Q: What does r2SCAN+U give for rhombohedral MgMnO2 (space group R-3m, no. 166)?
A: The √⟨u_c²⟩ of Mg at 298 K is 0.068 angstrom, the rms displacement of Mg perpendicular to c at 298 K is 0.068 angstrom, the √⟨u_c²⟩ of Mn at 298 K is 0.070 angstrom, the rms displacement of Mn perpendicular to c at 298 K is 0.072 angstrom, the √⟨u_c²⟩ of O at 298 K is 0.070 angstrom and the rms displacement of O perpendicular to c at 298 K is 0.070 angstrom.

Q: What does HSE06 give for tetragonal MgCdZn2O4 (space group I-42m, no. 121)?
A: The optical dielectric constant is 3.67, the optical index n is 1.92, the birefringence is 0.007, the reflectance R (hν < Eg) is 0.099 and the optical polarizability is 11.5 Å³ per formula unit.

Q: What does r2SCAN+rVV10 give for cubic Cs2NpBr6 (space group Fm-3m, no. 225)?
A: The root-mean-square displacement of Cs along one axis at 298 K is 0.182 angstrom, the root-mean-square displacement of Np along one axis at 298 K is 0.133 angstrom and the root-mean-square displacement of Br along one axis at 298 K is 0.180 angstrom.

Q: What does HSE06 + SOC give for electrons in rhombohedral Ba4PdO6 (space group R-3c, no. 167)?
A: The peak τ-scaled power factor σS²/τ at 300 K is 22 ×10¹⁰ W/(m K² s), the peak τ-scaled power factor σS²/τ at 600 K is 24 ×10¹⁰ W/(m K² s) and the peak τ-scaled power factor σS²/τ at 900 K is 22 ×10¹⁰ W/(m K² s).

Task: estimate the r2SCAN + SOC result for holes in Ba2Pd(AsO4)2 (space group C2/m) (remark: The holes are so heavy that they may hop rather than move in bands, which the calculation assumes).
Answer: thermopower S with 1e+18 carriers/cm³ at 600 K 784 uV/K, thermopower S with 1e+19 carriers/cm³ at 600 K 586 uV/K, thermopower S with 1e+20 carriers/cm³ at 600 K 387 uV/K and thermopower S with 1e+21 carriers/cm³ at 600 K 182 uV/K

Q: What does r2SCAN give for orthorhombic K2Ag2GeS4 (space group Fddd, no. 70)?
A: The energy above hull (E_hull) is 0.0 meV atom⁻¹, the E_coh per atom is 3.37 eV/atom and the calculated density is 3.66 g/cm³.

Q: What does r2SCAN+rVV10 give for orthorhombic Bi2Se2S (space group Pnma, no. 62) (remark: without LO-TO splitting)?
A: The ω_max(Γ) is 257 cm-1.

Q: What does r2SCAN give for trigonal BiGeSbO6 (space group P312, no. 149)?
A: The energy above hull (E_hull) is 4 meV atom⁻¹, the E_coh per atom is 4.47 eV/atom, the calculated density is 7.23 g/cm³ and the ΔEf with SOC is -1.546 eV/atom.

Task: estimate the r2SCAN+rVV10 result for tetragonal K2MgSnTe4 (space group I-42m, no. 121).
Answer: mean vibrational wavenumber of the K sublattice 101 cm-1, mean vibrational wavenumber of the Mg sublattice 210 cm-1, mean vibrational wavenumber of the Sn sublattice 133 cm-1 and mean vibrational wavenumber of the Te sublattice 89 cm-1

Task: estimate the r2SCAN result for monoclinic CaGe4O9 (space group C2, no. 5) (for T = 300 K).
Answer: cutoff frequency for 50% of the phonon heat transport in 100 nm grains 88 cm-1 and cutoff frequency for 90% of the phonon heat transport in 100 nm grains 309 cm-1

Q: What does r2SCAN+U give for PdVF6 (space group P-1) (at 600 K)?
A: The median mean free path of heat-carrying phonons is 11 nm, the median group velocity vg of the heat carriers is 2.9 km s⁻¹ and the median τph (heat carriers) is 3.7 ps.

Task: estimate the r2SCAN + SOC result for electrons in Y2CuInS4 (space group Cmcm) (remark: The undoped crystal's own electrons and holes change the coefficient by 10 μV/K or more up to 10¹⁸ per cm³ at 900 K, and the second set's often at heavier doping and lower temperature too. Those values hang on the gap, and on giving electrons and holes the same relaxation time. r2SCAN usually makes a gap too narrow. HSE06 gives these bands a gap of 1.35 eV).
Answer: peak τ-scaled power factor σS²/τ at 300 K 7.8 ×10¹⁰ W/(m K² s), peak τ-scaled power factor σS²/τ at 600 K 18 ×10¹⁰ W/(m K² s) and peak τ-scaled power factor σS²/τ at 900 K 28 ×10¹⁰ W/(m K² s)

Q: What does r2SCAN + SOC give for monoclinic Ag2CdSiSe2S2 (space group C2, no. 5) (remark: The undoped crystal's own electrons and holes change the coefficient by 10 μV/K or more up to 10¹⁸ per cm³ at 900 K, and the second set's often at heavier doping and lower temperature too. Those values hang on the gap, and on giving electrons and holes the same relaxation time. r2SCAN usually makes a gap too narrow. HSE06 gives these bands a gap of 1.70 eV)?
A: The Seebeck coefficient along the maximum-conductivity direction at zero doping and T = 600 K is -563 uV/K, the Seebeck coefficient along the maximum-conductivity direction at zero doping and T = 900 K is -406 uV/K, the thermoelectric power of the undoped crystal along its second-best conducting axis at 600 K is -579 uV/K, the thermoelectric power of the undoped crystal along its second-best conducting axis at 900 K is -414 uV/K, the Seebeck coefficient S of the undoped material at 600 K along the principal axis of lowest conductivity is -887 uV/K and the Seebeck coefficient S of the undoped material at 900 K along the principal axis of lowest conductivity is -574 uV/K.

Task: estimate the r2SCAN and r2SCAN+rVV10 result for trigonal Mg2Al2Se5 (space group P-3m1, no. 164).
Answer: ε(0) 9

Q: What does r2SCAN give for monoclinic Ag2Al2TeS3 (space group C2, no. 5)?
A: The ΔEf is -0.8 eV/atom.

Q: What does HSE06 give for monoclinic CaNb2O(P4O13)(P2O7) (space group C2/m, no. 12)?
A: The optical dielectric constant is 2.71, the optical index n is 1.65, the birefringence is 0.042, the reflectance R (hν < Eg) is 0.060 and the optical polarizability is 38.0 Å³ per formula unit.